Formula, Symmetry, System, Method, Remark, Result
CsRbC2O4, "P2_1/c, monoclinic", -, HSE06, -, calculated minimum direct band gap 6.00 eV; calculated band-gap energy (incl. SOC) 5.95 eV
Ho3Er3Ta4B20, Cmmm, -, r2SCAN+rVV10, -, cell volume per atom 10.4 Å³ per atom
Ga5As3S3, "Pmm2, orthorhombic", -, r2SCAN+rVV10, -, crystal density 4.50 g/cm3; decomposition energy ΔEd (compound minus competing phases) 23 meV per atom; cohesive energy (E_coh) 3.64 eV atom⁻¹
NaLiLa4Co2Zn2B2, P4mm, -, r2SCAN+rVV10, -, magnetic moment 0.02 μB/atom
Rb5Ti4O6F9, "C2/c, monoclinic", -, HSE06, -, cell volume per atom 14.9 Å³ per atom
InRhO4, "P2_1/c, monoclinic", -, r2SCAN, -, magnetic moment 0.00 μB/atom
Sr4Al6O13, "I-43m, cubic", -, r2SCAN, -, G 29 GPa; elastic modulus (E) 80 GPa
MgGeO3, C2/m, -, r2SCAN, -, magnetic moment 0.00 μB/atom
Sm4Re3Al5, C2221, -, PBEsol, 4f moments left out, magnetic moment 0.00 μB/atom
HfTa3N6, "P2_1/m, monoclinic", (30-1) surface plane, r2SCAN, -, work function 4.76 eV
Hf4Si3As5, "Pm, monoclinic", (101) surface plane, the study of adsorption in HSE06 (starting from r2SCAN's structures), on one of two sides that nearly tie, HSE06 ΔE_ads(H) -0.66 eV; OH adsorption energy (HSE06) -1.91 eV; HSE06 adsorption energy difference E_ads(H) − E_ads(OH) 1.25 eV
Th2TeSe, R-3m, -, r2SCAN+rVV10, -, G 27 GPa; elastic modulus (E) 73 GPa
BaMn3O6, "C2/m, monoclinic", -, r2SCAN, -, crystal density 5.76 g/cm3; decomposition energy ΔEd (compound minus competing phases) 49 meV per atom; cohesive energy (E_coh) 5.18 eV atom⁻¹; D(EF) 0.15 per eV per atom
Ir2SnSb4Te, "Pnnm, orthorhombic", (100) surface plane, r2SCAN, -, work function 4.78 eV
Ti2FeNi13Zn8Ga2Al4, "Amm2, orthorhombic", -, r2SCAN, the magnetic order is undecided, largest atomic magnetic moment 1.82 Bohr magnetons; μ_0M_s 0.04 T; absolute DOS spin polarization at EF 0.00 %; energy by which FM order is favored over the best competing order 1 meV per magnetic atom
KPt2AgAu2, "Cmmm, orthorhombic", -, r2SCAN, -, G 31 GPa; elastic modulus (E) 82 GPa
CoGaO3, "C2/m, monoclinic", -, r2SCAN, -, crystal density 6.04 g/cm3; decomposition energy ΔEd (compound minus competing phases) 58 meV per atom; cohesive energy (E_coh) 4.87 eV atom⁻¹
MnCu2P2, "P-3m1, trigonal", -, r2SCAN, -, B0 101 GPa
Y3PdAg, R3, -, r2SCAN, -, magnetic moment 0.05 μB/atom
B10O9N4, "P-6, hexagonal", start: r²SCAN, G₀W₀@r2SCAN, -, smallest direct quasiparticle gap from G0W0 on top of r2SCAN 7.20 eV; r2SCAN-based G0W0 direct–fundamental gap difference 0.00 eV
tetragonal Fe3B, I-4, (101) surface, r2SCAN, -, surface energy σ 2.61 J/m^2
In3GaN4, "Pmn2_1, orthorhombic", -, HSE06, -, calculated minimum direct band gap 1.16 eV; calculated band-gap energy (incl. SOC) 1.16 eV
Ca3PbSn4O12, "Pm, monoclinic", -, HSE06, -, calculated E_gap 2.97 eV
stannite Ag2CdGeSe4, I-42m, -, HSE06, -, calculated minimum direct band gap 0.88 eV
SmBr2F, R3m, -, G₀W₀@r2SCAN, 4f levels left out, calculated G₀W₀ gap 6.36 eV
Cd4Ta2O9, "P-3c1, trigonal", (0001) surface plane, r2SCAN, -, surface energy σ 0.60 J/m^2
CeNiGa, P-62m, -, r2SCAN, -, G 42 GPa; elastic modulus (E) 110 GPa
Co2Pt2N, "I4/mmm, tetragonal", -, r2SCAN, -, largest atomic magnetic moment 1.73 Bohr magnetons; μ_0M_s 0.77 T; absolute DOS spin polarization at EF 34 %; energy by which FM order is favored over the best competing order 13 meV per magnetic atom
LiInHfTeSe6, "C2, monoclinic", -, r2SCAN+rVV10, -, crystal density 5.94 g/cm3; cohesive energy (E_coh) 3.79 eV atom⁻¹
HfZrC, "R3m, rhombohedral", -, r2SCAN, -, B0 131 GPa
PaFe4P12, Im-3, -, r2SCAN, -, enthalpy of formation -0.56 eV atom⁻¹
TiFeSb, P4/nmm, -, r2SCAN, -, enthalpy of formation -0.33 eV atom⁻¹